First-principles data

| Compound | Space group | Case | Theory | Remark | Result |
|---|---|---|---|---|---|
| ruthenium | P6_3/mmc, hexagonal | ordered alloy formed by replacing 1 out of every 16 Ru atoms with Nb, neutral Ru15Nb cell of symmetry P-6m2, in tension along [0001], other stresses relaxed | DFT (r2SCAN) | - | bond length d of the most stretched Ru–Ru pair at a tensile strain of 0% 2.651 angstrom; bond length d of the most stretched Ru–Ru pair at a tensile strain of 1% 2.667 angstrom; bond length d of the most stretched Ru–Ru pair at a tensile strain of 2.5% 2.693 angstrom; bond length d of the most stretched Ru–Ru pair at a tensile strain of 5% 2.738 angstrom; bond length d of the most stretched Ru–Ru pair at a tensile strain of 7.5% 2.787 angstrom; bond length d of the most stretched Ru–Ru pair at a tensile strain of 8.8% 2.823 angstrom |
| the gas-phase ligand exchange TaH3Cl2 + SiH4 → TaH4Cl + SiH3Cl | - | - | CCSD(T)//ωB97X-D3(BJ) | not checked against measurements | heat of reaction ΔH at 298 K 131.6 kJ/mol |
| a-In-Ga-O (cation ratio In:Ga = 1:5) | - | Ga atom (bonded to 4 O; to 5 O without the defect; 3.88 Å from the defect) at an O vacancy (charge 0; the missing O was bonded to 1 In and 2 Ga; nearest metals Ga at 1.3 Å, Ga at 1.4 Å, In at 2.6 Å, Ga at 3.3 Å and In at 3.7 Å) | DFT (r2SCAN) | not checked against measurements; a learned potential made the glass; with the core hole its sign may differ | initial-state chemical shift of the Ga 1s binding energy from its mean in the defect-free film 0.29 eV; change in the atom's initial-state Ga 1s binding energy on introducing the defect 0.30 eV |
| hexagonal palladium silicide | P-62m, hexagonal | interstitial B diffusion, in the fastest direction, nearly isotropic | PBEsol + harmonic transition-state theory on rescaled r2SCAN geometries and vibrations | not checked against measurements | base-10 logarithm of the diffusivity D (m²/s) at 100 °C -24.1; base-10 logarithm of the diffusivity D (m²/s) at 400 °C -16.3; base-10 logarithm of the diffusivity D (m²/s) at 800 °C -12.6; diffusion activation energy Q (from the slope of the Arrhenius plot at 400 °C) 1.30 eV; common logarithm of the diffusion frequency factor D₀ in m²/s at 400 °C -6.5 |
| near-interface C dangling bond with three Si back-bonds at SiO2 on both polar faces of 4H-SiC, in model 3 | - | 0.8 Å into the 4H-SiC from interface 2, the C face, (000-1), of 4H-SiC against SiO2, total charge 0, reaction: C• + H2 → C-H + H | LC-ωPBE | one path at one site in one model; the same calculation in HSE06 missed its lab check | apparent activation energy relative to the separated neutral dangling bond and gas-phase H2 0.53 eV; EFS − E(DB⁰) − E(H2, gas) 0.09 eV; reaction energy ΔEr with non-interacting reactants and non-interacting products -0.06 eV |
| In-Ga-Zn oxide (amorphous, 1:4:1 metal atomic ratio) | - | In atom (bonded to 4 O; 2.88 Å from the defect) at an O vacancy holding two H (charge +2; as one H on metal and a hydroxyl; the missing O was bonded to 3 Ga; nearest metals Ga at 1.5 Å, Zn at 2.9 Å, Ga at 3.0 Å, Ga at 3.0 Å and Ga at 3.0 Å) | HSE06 on r2SCAN geometries | such values missed their lab check, which had only other elements; a learned potential made the glass; includes a lasting rearrangement of the glass | ¹¹⁵In nuclear quadrupole coupling constant (C_Q) 235 MHz |
| amorphous Ga2O3 | - | Ga atom (bonded to 4 O at 1.82 to 1.88 Å) (the higher in coupling of 2 such), defect-free, quenched sample 6 | DFT (r2SCAN) | such values missed their lab check; a learned potential made the glass | ⁷¹Ga quadrupolar coupling constant C_Q 13.4 MHz; EFG tensor asymmetry 0.58 |
| alpha-alumina | - | Ga-Ga pair (Ga_Al–Ga_Al), charge -1, spin 1/2, about C1 symmetry, nucleus: Al with 6 O at 1.80 to 1.99 Å, 3.72 Å from the atom with the most spin | DD-PBE0 on HSE06 geometries | this charge is never the stable one; the isotropic part lacks core polarization | a_iso(²⁷Al) 11.8 MHz; ²⁷Al dipolar hyperfine coupling b (A∥ = a_iso + 2b) 0.57 MHz |
| hydrolysis of the Ge–O bond in the SiGe cluster model GeH2(SiH3)-OH by H2O in aqueous solution | - | 3 further explicit waters, in pure water, associative path | ωB97M-V/SMD//B3LYP-D4 | this method missed its lab check | electronic energy of the pre-reaction complex with respect to the separated reactants -28.2 kJ/mol; ΔE_elec of TS1 (Ge–O formation, 2 H transfers) vs. separated reactants 61.3 kJ/mol; electronic energy of the intermediate (IM, adduct) relative to the separated-reactant asymptote 62.3 kJ/mol; second-transition-state electronic energy ΔE measured from the isolated reactants (Ge–O bond scission accompanied by 2 H transfers) 61.5 kJ/mol; product complex (PC) electronic energy relative to infinitely separated reactants -28.9 kJ/mol |
| vacancy-compensated Al-doped Pca2₁ ZrO2, Al on 12.5% of cation sites and vacancies on 3.12% of O sites | - | clamped to the polar phase's (001) plane at +2% biaxial strain, in its own lowest orientation, one quasi-random Zr28Al4O62 cell | r2SCAN+rVV10 | not checked against measurements; the best-oriented polar phase is strongly distorted | excess energy over the monoclinic thin film 25.3 meV per formula unit |
| H-terminated Ge(111) (one H per surface Ge atom) | - | etch step (*Ge)SiF3 + HCl(g) → *GeH + SiClF3(g) (HCl breaking the last Si-Ge back bond), 1.25 nm² cell | rev-vdW-DF2//r2SCAN+rVV10 | not checked against measurements | reactant adsorption energy (negative if bound) -0.18 eV; ΔE_rxn with reactants and products at infinite separation -0.43 eV; adsorbed product complex energy with respect to the isolated reactants -0.62 eV; desorption energy E_des of the volatile product 0.18 eV |
| Ta2N | P-31m | interstitial Ar, another low site, Ar next to 6 Ta and 8 N, 2.16 Å from the nearest ideal Ta site | DFT (r2SCAN) | - | d_min(Ar-Ta) 2.53 angstrom; d_min(Ar-N) 2.59 angstrom |
| clean anatase TiO2(101) surface | - | C atom (in C6H14N; bonded to 3 H and C; one of 4 alike) of the adsorbed product of the step SiH3* → SiH2* + H* (earlier: SiH3(NiPr2) dissociates at its bond to NiPr2), coverage 0.86 per nm² | PBEsol ΔSCF on r2SCAN+rVV10 geometries | its lab check passed, but had no case like this; the product may have lower forms | binding energy Eb of the carbon 1s level with respect to the vacuum level of the surface without adsorbates (calibrated to one measured line) 289.63 eV |
| H_i in the interfacial region of GeO2 on Ge(001) | - | 7.7 Å into the Ge from interface 2, bonded to 2 Ge at charge +1, bonded to 1 Ge at charge -1 | HISS | one site in one model; shallow levels aren't counted; its depth differs with its charge | stable charge state at the Ge VBM 1 e; q at EF = E_CBM of Ge -1 e |
| bare Cu(100) surface | - | N atom (bonded to N, and to 2 Cu of the surface) of intact adsorbed N2O, coverage 0.99 per nm² | RPBE ΔSCF on r2SCAN+rVV10 geometries | not checked against measurements; at best metastable, as a reacted form is lower | N 1s XPS BE shift (ref. N bonded to N in N2O gas, adsorbate-free surface WF added) -6.58 eV |
| cubic magnesium oxide | Fm-3m, cubic | Li-B pair (Li_Mg–B_Mg), charge -1, spin 1/2, about Cs symmetry, nucleus: O with 1 B at 1.58 Å and 5 Mg at 2.08 to 2.36 Å, 1.58 Å from the atom with the most spin | r2SCAN on HSE06 geometries | in a test radical the isotropic part was over 25% off the all-electron value | Fermi contact hyperfine coupling a_iso of ¹⁷O -74.1 MHz; anisotropic ¹⁷O hyperfine coupling constant b (A∥ = a + 2b) -5.50 MHz |
| 4H-silicon carbide | - | B-As pair (B_C–As_Si), in its lowest form at each charge | hybrid DFT (HSE06) | its two charges lie on unlike sites or axes; not checked against measurements | (+1/0) charge transition level above the VBM at -1.5% hydrostatic volume change 0.165 eV; (+1/0) charge transition level above the VBM at +1.5% hydrostatic volume change 0.155 eV; ε(+1/0) − E_VBM at -2% biaxial (001) strain 0.170 eV; ε(+1/0) − E_VBM at +2% biaxial (001) strain 0.007 eV; Fermi level above EV at which the stable charge state changes between +1 and 0, for the lowest-energy defect orientation at -1% strain under uniaxial stress along [100] 0.167 eV; Fermi level above EV at which the stable charge state changes between +1 and 0, for the lowest-energy defect orientation at +1% strain under uniaxial stress along [100] 0.154 eV |
| O_i near the a-Hf0.5Zr0.5O2/a-SiO2 interface | - | 5.8 Å into the amorphous Hf0.5Zr0.5O2 from interface 2, bonded to 2 O at charge +2, bonded to 1 Hf + 2 Zr at charge -2 | DFT (r2SCAN) | one site in one model; a metastable level in HSE06; the glass itself may hold the carrier; the defect moves or rebonds away from this site; not converged with the cell's size; its depth differs with its charge; the same calculation in HSE06 missed its lab check | defect level (-1/-2) above EV of a-Hf0.5Zr0.5O2 0.59 eV |
| single-layer WSe2 nanosheet | - | one impact of a neutral 25 eV Kr atom, incident along the normal, aimed at a point 0.1 Å from the highest W atom, on a line that passes 1.84 Å from Se at the top and 1.87 Å from Se at the top, slab at 0 K, depths below the host's highest atom, negative above it | r2SCAN molecular dynamics | one trajectory, not a mean | projectile kinetic energy Ek at time 78.8 fs 0.92 eV; projectile kinetic energy Ek at time 114.7 fs 2.24 eV; projectile kinetic energy Ek at time 141.5 fs 3.09 eV; projectile kinetic energy Ek at time 164.7 fs 3.81 eV; projectile kinetic energy Ek at time 186.3 fs 4.04 eV |
| H-adsorbed cubic TaN(100) (θ = 10.4 H/nm², initially adsorbate-free surface) | - | removal of one surface atom as NH3(g), 0.77 nm² cell | RPBE//r2SCAN+rVV10 | not checked against measurements; a rebuilt layer, which a real surface needn't reach; an upper bound; r2SCAN+rVV10's magnetism here may be an artefact; the slab may be too thin; the starting surface has a lower form | ΔE_rem (minimum over sites found, any ligands supplied by the surface) 1.88 eV |
| elementary step SiH2Br2* → SiHBr2* + H* on the Si-terminated (210) surface of HfSi (cell with b < c < a) | - | - | rev-vdW-DF2 | this method missed its lab check; it probably has a faster way to split | activation energy from the adsorbed reactant 0.42 eV; ETS relative to the gas-phase reactant -1.62 eV |
| wurtzite AlN | P63mc | Ca on Al's site next to Hf on Al's site, charge -1, spin 1/2, about C1 symmetry | r2SCAN on HSE06 geometries | - | total spin population on the Al atoms 0.32 electrons; total spin population on the Ca atoms 0.05 electrons; total spin population on the Hf atoms 0.30 electrons; total spin population on the N atoms 0.33 electrons |
| gas-phase dissociative ionization e⁻ + ZnMe(NMe2) → ZnMe + NMe2⁺ (rearranged) + 2 e⁻ | - | - | ωB97M-V//ωB97X-D3(BJ) | not checked against measurements | reaction threshold energy from thermochemistry at 0 K 8.71 eV |
| SiH3N(CH3)2 on Si-terminated NbSi2(10-12) with 6.5 Br atoms per nm² preadsorbed | - | 1.53 nm² cell | optB88-vdW//rev-vdW-DF2 | the same calculation in rev-vdW-DF2 missed its lab check on clean surfaces; the surface itself rearranges; an adsorbed state may be short-lived; it may split as it lands; it binds differently on the clean surface | change in adsorption energy relative to the clean surface (positive = weaker binding) 0.98 eV |